DFT results

Formula	System	Method	Remark	Result
gaseous CrO(OH)	name: hydroxooxochromium	ωB97M-V//ωB97X-D3(BJ)	not checked against measurements; the double hybrid and the other functionals disagree	E(neutral) − E(anion) at the anion's equilibrium geometry 1.61 eV
gaseous HNSi	name: iminosilylene	r2SCAN-D4//ωB97X-D3(BJ)	not checked against measurements; more diffuse functions might bind the anion more; the ion is at best metastable	E(neutral) − E(anion) at the anion's equilibrium geometry 0.40 eV
gaseous Ru(CO)(PF3)	name: carbonyl(trifluorophosphine)ruthenium	r2SCAN-D4//ωB97X-D3(BJ)	not checked against measurements	E(neutral) − E(anion) at the anion's equilibrium geometry 2.34 eV
gaseous MoBr2(CO)3	name: dibromotricarbonylmolybdenum	PBE0-D3(BJ)//ωB97X-D3(BJ)	not checked against measurements	E(neutral) − E(anion) at the anion's equilibrium geometry 3.85 eV
gaseous Al(NH3)	name: amminealuminium	ωB97M-V//ωB97X-D3(BJ)	not checked against measurements	anion vertical detachment energy (anion consists of loosely bound fragments) 0.47 eV
gaseous IrOF	name: fluorooxoiridium	ωB97M-V//ωB97X-D3(BJ)	not checked against measurements; spin-contaminated	E(neutral) − E(anion) at the anion's equilibrium geometry 2.67 eV
gaseous S3	name: trisulfur	CCSD(T)//ωB97X-D3(BJ)	not checked against measurements	E(neutral) − E(anion) at the anion's equilibrium geometry 2.55 eV
gaseous B(OH2)	name: aquaboron	CCSD(T)//ωB97X-D3(BJ)	not checked against measurements	anion vertical detachment energy (anion consists of loosely bound fragments) 2.65 eV